{"compound": "Ti6VIn", "space_group": "R-3m", "method": "r2SCAN", "site-projected magnetic moment of V [μ_B]": -2.08, "site-projected magnetic moment of In [μ_B]": -0.08}
{"compound": "ZnCoMnF6", "space_group": "P-31c", "method": "r2SCAN+U", "site-projected magnetic moment of Co [μ_B]": -2.64, "site-projected magnetic moment of Mn [μ_B]": 4.30}
{"compound": "PuP2O6F2", "space_group": "C2/m", "method": "r2SCAN+rVV10", "site-projected magnetic moment of Pu [μ_B]": 3.54}
{"compound": "Cs2Pd3USe6", "space_group": "Fmmm", "method": "r2SCAN+rVV10", "site-projected magnetic moment of U [μ_B]": 1.89}
{"compound": "CrFeRh6", "space_group": "P4/mmm", "method": "r2SCAN", "site-projected magnetic moment of Cr [μ_B]": -2.64, "site-projected magnetic moment of Fe [μ_B]": 3.34}
{"compound": "Tl3WI2Cl6", "space_group": "P-1", "method": "r2SCAN+U+rVV10", "site-projected magnetic moment of W [μ_B]": 0.74, "site-projected magnetic moment of I [μ_B]": -0.06}
{"compound": "UScPo3", "space_group": "Cmcm", "method": "r2SCAN+rVV10", "site-projected magnetic moment of U [μ_B]": 2.82}
{"compound": "ThCoGe", "space_group": "Cmcm", "method": "r2SCAN", "site-projected magnetic moment of Th [μ_B]": -0.10, "site-projected magnetic moment of Co [μ_B]": 0.98, "site-projected magnetic moment of Ge [μ_B]": 0.04}